Formula, Symmetry, Method, Remark, Result
Ba3SrN2F2, Cm, r²SCAN+SOC, "The undoped crystal's own electrons and holes change the coefficient by 10 μV/K or more up to 10¹⁸ per cm³ at 900 K, and the second set's often at heavier doping and lower temperature too. Those values hang on the gap, and on giving electrons and holes the same relaxation time. r2SCAN usually makes a gap too narrow. HSE06 gives these bands a gap of 2.14 eV; The holes are so heavy that they may hop rather than move in bands, which the calculation assumes", intrinsic carrier density at 900 K 9.9e+16 cm^-3
beta-Na2S2, P63/mmc, r²SCAN+SOC, -, intrinsic carrier density at 900 K 9.3e+15 cm^-3
AgHg2InSe4, Cm, HSE06+SOC, -, intrinsic carrier density at 300 K 2.7e+16 cm^-3; intrinsic carrier density at 600 K 8e+17 cm^-3; intrinsic carrier density at 900 K 3.4e+18 cm^-3
BaCu2Se2, I4/mmm, HSE06+SOC, -, intrinsic carrier density at 600 K 6.4e+14 cm^-3; intrinsic carrier density at 900 K 6.5e+16 cm^-3
AlSiP, R3m, HSE06+SOC, -, intrinsic carrier density at 900 K 2.8e+15 cm^-3
AlB2-type ZrB2, -, r²SCAN+SOC, "The undoped crystal's own electrons and holes change the coefficient by 10 μV/K or more up to 10²¹ per cm³ at 300 K, up to 10²¹ at 600 K and up to 10²¹ at 900 K, and the second set's often at heavier doping and lower temperature too. Those values, of which some even have their sign reversed, hang on the overlap, and on giving electrons and holes the same relaxation time. r2SCAN can close a real gap. HSE06 gives these bands no gap", intrinsic carrier density at 300 K 1.3e+21 cm^-3; intrinsic carrier density at 600 K 1.3e+21 cm^-3; intrinsic carrier density at 900 K 1.4e+21 cm^-3
Hg2CdSeS2, Cmc21, HSE06+SOC, -, intrinsic carrier density at 600 K 5.9e+15 cm^-3; intrinsic carrier density at 900 K 1.6e+17 cm^-3
Ca2MgSb2, Cmc21, r²SCAN+SOC, "The undoped crystal's own electrons and holes change the coefficient by 10 μV/K or more up to 10¹⁸ per cm³ at 900 K, and the second set's often at heavier doping and lower temperature too. Those values hang on the gap, and on giving electrons and holes the same relaxation time. r2SCAN usually makes a gap too narrow. HSE06 gives these bands a gap of 0.85 eV", intrinsic carrier density at 600 K 2.6e+16 cm^-3; intrinsic carrier density at 900 K 5e+17 cm^-3
Ag2O3, Fdd2, HSE06+SOC, -, intrinsic carrier density at 900 K 1.2e+16 cm^-3
Pb3SnTe4, Pm-3m, r²SCAN+SOC, "The undoped crystal's own electrons and holes change the coefficient by 10 μV/K or more up to 10¹⁹ per cm³ at 300 K, up to 10²⁰ at 600 K and up to 10²⁰ at 900 K, and the second set's often at heavier doping and lower temperature too. Those values, of which some even have their sign reversed, hang on the overlap, and on giving electrons and holes the same relaxation time. r2SCAN can close a real gap. HSE06 gives these bands no gap", intrinsic carrier density at 300 K 5e+18 cm^-3; intrinsic carrier density at 600 K 1.2e+19 cm^-3; intrinsic carrier density at 900 K 2.6e+19 cm^-3
Cu2C3S3, P-1, HSE06+SOC, -, intrinsic carrier density at 300 K 1.6e+20 cm^-3; intrinsic carrier density at 600 K 2.1e+20 cm^-3; intrinsic carrier density at 900 K 3e+20 cm^-3
Ca2MgBi2, Cmc21, r²SCAN+SOC, "The undoped crystal's own electrons and holes change the coefficient by 10 μV/K or more up to 10¹⁸ per cm³ at 300 K, up to 10¹⁹ at 600 K and up to 10¹⁹ at 900 K, and the second set's often at heavier doping and lower temperature too. Those values, of which some even have their sign reversed, hang on the gap, and on giving electrons and holes the same relaxation time. r2SCAN usually makes a gap too narrow. HSE06 gives these bands a gap of 0.20 eV", intrinsic carrier density at 300 K 2.4e+17 cm^-3; intrinsic carrier density at 600 K 3e+18 cm^-3; intrinsic carrier density at 900 K 1e+19 cm^-3
Ca5Sb3F, I4/mcm, r²SCAN+SOC, "The undoped crystal's own electrons and holes change the coefficient by 10 μV/K or more up to 10¹⁹ per cm³ at 900 K, and the second set's often at heavier doping and lower temperature too. Those values hang on the gap, and on giving electrons and holes the same relaxation time. r2SCAN usually makes a gap too narrow. HSE06 gives these bands a gap of 0.81 eV", intrinsic carrier density at 600 K 9.2e+16 cm^-3; intrinsic carrier density at 900 K 1.5e+18 cm^-3
Ag2BeGeSe4, I-4, HSE06+SOC, -, intrinsic carrier density at 900 K 1.3e+15 cm^-3
ZrNiSi, Pnma, HSE06+SOC, -, intrinsic carrier density at 300 K 1.5e+20 cm^-3; intrinsic carrier density at 600 K 2.2e+20 cm^-3; intrinsic carrier density at 900 K 3.7e+20 cm^-3
Ta2PdSe6, C2/m, HSE06+SOC, -, intrinsic carrier density at 300 K 3.2e+20 cm^-3; intrinsic carrier density at 600 K 3.5e+20 cm^-3; intrinsic carrier density at 900 K 4e+20 cm^-3